Computed values

r²SCAN predicts that orthorhombic sodium iodate (space group No. 62) has a total (electronic + ionic) dielectric constant of 12.

HSE06+SOC predicts that conduction electrons in orthorhombic ordered Cd0.25Zn0.75O (space group No. 31) has a Seebeck coefficient α for a doping density of 1e+18/cm³ at 900 K of -451 μV/K, a Seebeck coefficient α for a doping density of 1e+19/cm³ at 900 K of -258 μV/K and a Seebeck coefficient α for a doping density of 1e+20/cm³ at 900 K of -99 μV/K.

r²SCAN gives CaIr2P2 (space group P3221) a high-frequency edge of the phonon DOS of 546 cm⁻¹, a ⟨ωph⟩ of 234 cm⁻¹, a Debye temperature from the mean lattice vibrational frequency of 448 K, a largest phonon band gap of 85 cm⁻¹, a zero-point energy (ZPE) of 43.4 meV atom⁻¹ and a constant-volume specific heat (Cv, 298 K) of 0.225 J g⁻¹ K⁻¹.

r²SCAN+rVV10 gives monoclinic Ag2As2Se5 (space group No. 12) a high-frequency edge of the phonon DOS of 281 cm⁻¹.

r²SCAN+rVV10 gives monoclinic K2Cd(SeCN)4·2H2O (space group No. 15) a constant-volume specific heat (Cv, 298 K) of 0.579 J g⁻¹ K⁻¹.

r²SCAN+SOC gives tetragonal niobium arsenide (space group No. 109) (remark: The undoped crystal's own electrons and holes change the coefficient by 10 μV/K or more up to 10²⁰ per cm³ at 300 K, up to 10²⁰ at 600 K and up to 10²¹ at 900 K, and the second set's often at heavier doping and lower temperature too. Those values, of which some even have their sign reversed, hang on the overlap, and on giving electrons and holes the same relaxation time. r2SCAN can close a real gap. HSE06 gives these bands no gap) an intrinsic σ/τ along the a axis at 300 K of 25 ×10¹⁸ per Ω m s, an intrinsic σ/τ along the a axis at 600 K of 46 ×10¹⁸ per Ω m s, an intrinsic σ/τ along the a axis at 900 K of 68 ×10¹⁸ per Ω m s, an intrinsic c-axis conductivity per unit relaxation time (σc/τ) at T = 300 K of 6.4 ×10¹⁸ per Ω m s, an intrinsic c-axis conductivity per unit relaxation time (σc/τ) at T = 600 K of 14 ×10¹⁸ per Ω m s and an intrinsic c-axis conductivity per unit relaxation time (σc/τ) at T = 900 K of 22 ×10¹⁸ per Ω m s.

r²SCAN+SOC predicts that hole transport in trigonal Ag6Mo2O7ClF3 (space group No. 156) has a Seebeck coefficient α for a doping density of 1e+18/cm³ at 600 K of 729 μV/K, a Seebeck coefficient α for a doping density of 1e+19/cm³ at 600 K of 530 μV/K, a Seebeck coefficient α for a doping density of 1e+20/cm³ at 600 K of 333 μV/K and a Seebeck coefficient α for a doping density of 1e+21/cm³ at 600 K of 139 μV/K.

r²SCAN+SOC predicts that hole transport in tetragonal ordered Hg0.75Cd0.25S (space group No. 121) (remark: The undoped crystal's own electrons and holes change the coefficient by 10 μV/K or more up to 10¹⁸ per cm³ at 300 K, up to 10¹⁹ at 600 K and up to 10²⁰ at 900 K, and the second set's often at heavier doping and lower temperature too. Those values, of which some even have their sign reversed, hang on the gap, and on giving electrons and holes the same relaxation time. r2SCAN usually makes a gap too narrow. HSE06 gives these bands a gap of 0.82 eV) has a Seebeck coefficient α for a doping density of 1e+18/cm³ at 300 K of 490 μV/K, a Seebeck coefficient α for a doping density of 1e+19/cm³ at 300 K of 363 μV/K, a Seebeck coefficient α for a doping density of 1e+20/cm³ at 300 K of 188 μV/K and a Seebeck coefficient α for a doping density of 1e+21/cm³ at 300 K of 57 μV/K.

r²SCAN gives orthorhombic La3ScO6 (space group No. 36) a most intense Raman peak of 348 cm⁻¹, a % of total integrated Raman intensity in the dominant peak of 10, a Raman scattering efficiency of the most intense mode of 59 ×10⁻⁹ per cm per sr, a total Raman efficiency S_tot of 580 ×10⁻⁹ per cm per sr and an average electronic dielectric constant of 4.11.

r²SCAN gives monoclinic Ba2Y2O5 (space group No. 12) a constant-volume specific heat (Cv, 298 K) of 0.364 J g⁻¹ K⁻¹.

r²SCAN gives langasite-type La3Zn3SbSi2O14 an average electronic dielectric constant of 3.58.

r²SCAN gives tetragonal Cu2MnAlSe4 (space group No. 82) a Cu RMS displacement per axis at 298 K of 0.129 Å, a Mn RMS displacement per axis at 298 K of 0.118 Å, an Al RMS displacement per axis at 298 K of 0.109 Å and a Se RMS displacement per axis at 298 K of 0.108 Å.

r²SCAN predicts that Sr3Ga3TaSi2O14 (space group P321) (remark: signs depend on the cell's orientation) has a Pockels tensor component r11 (electronic part) of 0.32 pm/V and a Pockels tensor component r41 (electronic part) of 0.00 pm/V.

r²SCAN+U and HSE06 predicts that monoclinic NbVO4 (space group No. 14) has a total (electronic + ionic) dielectric constant of 54.

HSE06+SOC gives hole transport in orthorhombic CaTi2O5 (space group No. 59) a Seebeck coefficient α for a doping density of 1e+18/cm³ at 900 K of 856 μV/K, a Seebeck coefficient α for a doping density of 1e+19/cm³ at 900 K of 658 μV/K, a Seebeck coefficient α for a doping density of 1e+20/cm³ at 900 K of 460 μV/K and a Seebeck coefficient α for a doping density of 1e+21/cm³ at 900 K of 263 μV/K.

HSE06 gives YAg2ScS4 (space group P2/m) a high-frequency dielectric constant ε∞ of 6.75, an index of refraction of 2.60, a birefringence Δn of 0.127, a reflectivity below the band gap of 0.197 and an electronic dipole polarizability of 25.7 Å³ per formula unit.

r²SCAN predicts that tetragonal ordered AlAs0.5P0.5 (space group No. 122) has an rms displacement of Al along c at 298 K of 0.087 Å, a root-mean-square displacement of aluminum perpendicular to the c axis at 298 K of 0.087 Å, an rms displacement of As along c at 298 K of 0.081 Å, a root-mean-square displacement of arsenic perpendicular to the c axis at 298 K of 0.081 Å, an rms displacement of P along c at 298 K of 0.081 Å and a root-mean-square displacement of phosphorus perpendicular to the c axis at 298 K of 0.082 Å.

r²SCAN+U and HSE06 predicts that triclinic NbV2O6 (space group No. 1) has a wavenumber ν̃ of the most intense IR line of 583 cm⁻¹, an absolute infrared intensity of the most intense band of 2751 km/mol, an IR intensity summed over all modes of 13256 km/mol and a highest polar LO phonon frequency of 910 cm⁻¹.

r²SCAN predicts that cubic LiSr2(CN2)I3 (space group No. 227) has a Li RMS displacement per axis at 298 K of 0.181 Å, a Sr RMS displacement per axis at 298 K of 0.121 Å, a C RMS displacement per axis at 298 K of 0.106 Å, a N RMS displacement per axis at 298 K of 0.118 Å and an I RMS displacement per axis at 298 K of 0.133 Å.

HSE06 predicts that conduction electrons in monoclinic Sc2(SeO3)2(SeO4) (space group No. 14) has a Seebeck coefficient α for a doping density of 1e+18/cm³ at 300 K of -700 μV/K, a Seebeck coefficient α for a doping density of 1e+19/cm³ at 300 K of -501 μV/K, a Seebeck coefficient α for a doping density of 1e+20/cm³ at 300 K of -305 μV/K and a Seebeck coefficient α for a doping density of 1e+21/cm³ at 300 K of -118 μV/K.

HSE06+SOC predicts that hole transport in monoclinic YSc3O6 (space group No. 11) has a Seebeck coefficient α for a doping density of 1e+18/cm³ at 600 K of 642 μV/K, a Seebeck coefficient α for a doping density of 1e+19/cm³ at 600 K of 444 μV/K, a Seebeck coefficient α for a doping density of 1e+20/cm³ at 600 K of 248 μV/K and a Seebeck coefficient α for a doping density of 1e+21/cm³ at 600 K of 70 μV/K.

r²SCAN gives rhombohedral Sr3DyRhO6 (space group No. 167) (remark: 4f levels left out) a calculated band gap of 2.6 eV.

r²SCAN+SOC predicts that příbramite (copper antimony diselenide) (remark: The undoped crystal's own electrons and holes change the coefficient by 10 μV/K or more up to 10¹⁸ per cm³ at 600 K and up to 10²⁰ at 900 K, and the second set's often at heavier doping and lower temperature too. Those values, of which some even have their sign reversed, hang on the gap, and on giving electrons and holes the same relaxation time. r2SCAN usually makes a gap too narrow. HSE06 gives these bands a gap of 1.14 eV) has an intrinsic carrier concentration at 600 K of 3.3e+17 per cm³ and an intrinsic carrier concentration at 900 K of 6e+18 per cm³.

r²SCAN gives monoclinic ordered In0.125Ga0.875N (space group No. 8) a ΔEf of -0.6 eV/atom.